Computed values

In3Au4Pd2 (space group C2/c), (001) facet, 10.2 Å thick layer; r²SCAN; mean NN distance 2.728 Å; slab thickness d between the centres of the outermost atoms 9.799 Å; shortest interatomic distance d_min 2.659 Å
Ga4V2Hf (space group I4/mmm), (101) facet, 16.0 Å thick layer; r²SCAN; mean NN distance 2.544 Å; slab thickness d between the centres of the outermost atoms 14.57 Å; shortest interatomic distance d_min 2.418 Å
Zn2OS (space group I-42d), (110) facet, 7.0 Å thick layer; HSE; mean NN distance 2.006 Å; slab thickness d between the centres of the outermost atoms 5.839 Å; shortest interatomic distance d_min 1.862 Å
WNbTa4 (space group P4/mmm), (110) facet, 6.9 Å thick layer; r²SCAN; mean NN distance 2.754 Å; slab thickness d between the centres of the outermost atoms 4.707 Å; shortest interatomic distance d_min 2.712 Å
CsCl2 (space group C2/m), (010) surface, 9.4 Å film; GGA-PBEsol; mean NN distance 2.696 Å; slab thickness d between the centres of the outermost atoms 7.263 Å; shortest interatomic distance d_min 2.144 Å
ordered Cd0.8Zn0.2S0.8Se0.2 (space group R3m), (11-20) facet, 4.1 Å thick layer; HSE; mean NN distance 2.414 Å; slab thickness d between the centres of the outermost atoms 2.406 Å; shortest interatomic distance d_min 2.273 Å
Sr5SSe4 (space group I4/mmm), (100) surface, 6.5 Å film; HSE; mean NN distance 3.050 Å; slab thickness d between the centres of the outermost atoms 4.432 Å; shortest interatomic distance d_min 2.965 Å
InZnY2 (space group P4/mmm), (110) facet, 12.7 Å thick layer; r²SCAN; mean NN distance 3.113 Å; slab thickness d between the centres of the outermost atoms 10.35 Å; shortest interatomic distance d_min 3.036 Å
K2PdTe2 (space group Immm), (100) surface, 12.0 Å film; r²SCAN; mean NN distance 2.939 Å; slab thickness d between the centres of the outermost atoms 10.25 Å; shortest interatomic distance d_min 2.531 Å
HfTiCN (space group P4/mmm), (110) facet, 11.0 Å thick layer; r²SCAN; mean NN distance 2.136 Å; slab thickness d between the centres of the outermost atoms 8.925 Å; shortest interatomic distance d_min 2.017 Å
YbAu2Si2, (100) film, about 11 Å thick, with Ag for the outermost Au; GGA-PBEsol; mean NN distance 2.551 Å; thickness between the outermost atoms 8.724 Å; nearest-neighbour separation between a substitutional atom and the host film 2.484 Å
LaIr4Ge6, (001) film, about 9 Å thick (on the ordered crystal's own axes), with Si for the outermost Ge; GGA-PBEsol; mean NN distance 2.481 Å; thickness between the outermost atoms 8.040 Å; nearest-neighbour separation between a substitutional atom and the host film 2.419 Å
K4MgCdSn2 (space group P-6m2), (11-20) surface, 13.0 Å film; r²SCAN; mean NN distance 3.186 Å; slab thickness d between the centres of the outermost atoms 11.45 Å; shortest interatomic distance d_min 2.778 Å
NiSn2 (space group Pnma), (010) surface, 8.0 Å film; r²SCAN; mean NN distance 2.539 Å; slab thickness d between the centres of the outermost atoms 6.537 Å; shortest interatomic distance d_min 2.501 Å
MnMoV2, (110) thin film, thickness of about 8 Å, with substitution of the outermost Mn by Hf; GGA-PBEsol; mean NN distance 2.498 Å; thickness between the outermost atoms 7.071 Å; nearest-neighbour separation between a substitutional atom and the host film 2.639 Å
Al4Ni3Ru (space group P4/mmm), (110) facet, 6.2 Å thick layer; r²SCAN; mean NN distance 2.454 Å; slab thickness d between the centres of the outermost atoms 4.273 Å; shortest interatomic distance d_min 2.355 Å
ordered In0.75Ga0.25P0.25As0.75 (space group P3m1), (11-20) facet, 6.3 Å thick layer; HSE; mean NN distance 2.523 Å; slab thickness d between the centres of the outermost atoms 4.806 Å; shortest interatomic distance d_min 2.416 Å
Mg6CuZn (space group I4/mmm), (100) surface, 4.4 Å film; r²SCAN; mean NN distance 2.775 Å; slab thickness d between the centres of the outermost atoms 2.561 Å; shortest interatomic distance d_min 2.596 Å
Zn5Au6Mg (space group Immm), (001) facet, 19.7 Å thick layer; r²SCAN; mean NN distance 2.711 Å; slab thickness d between the centres of the outermost atoms 17.81 Å; shortest interatomic distance d_min 2.680 Å
TaHf2Si2 (space group P4/mbm), (100) facet, 13.6 Å thick layer; r²SCAN; mean NN distance 2.574 Å; slab thickness d between the centres of the outermost atoms 12.31 Å; shortest interatomic distance d_min 2.424 Å
Al2CuNi (space group R3m), (11-20) facet, 8.2 Å thick layer; r²SCAN; mean NN distance 2.403 Å; slab thickness d between the centres of the outermost atoms 7.009 Å; shortest interatomic distance d_min 2.289 Å
Ti2FeIn, (110) film, about 8 Å thick (on the ordered crystal's own axes), with Ga for the outermost In; GGA-PBEsol; mean NN distance 2.504 Å; thickness between the outermost atoms 6.083 Å; nearest-neighbour separation between a substitutional atom and the host film 2.811 Å
Ni4Sc5Mg (space group P4/mmm), (110) facet, 6.7 Å thick layer; r²SCAN; mean NN distance 2.665 Å; slab thickness d between the centres of the outermost atoms 4.535 Å; shortest interatomic distance d_min 2.498 Å
In3Te2, (11-20) thin film, thickness of about 9 Å, with substitution of the outermost In by Al; GGA-PBEsol; mean NN distance 2.881 Å; thickness between the outermost atoms 6.778 Å; nearest-neighbour separation between a substitutional atom and the host film 2.684 Å